r2SCAN predicts that Sr$_{3}$In$_{11}$ intermetallic (Immm, no. 71) has a F$_{vib}$(50 K) of 14 meV per atom, a F$_{vib}$(100 K) of 5 meV per atom, a F$_{vib}$(200 K) of -29 meV per atom, a F$_{vib}$(298 K) of -75 meV per atom, a F$_{vib}$(600 K) of -261 meV per atom and a F$_{vib}$(1000 K) of -568 meV per atom.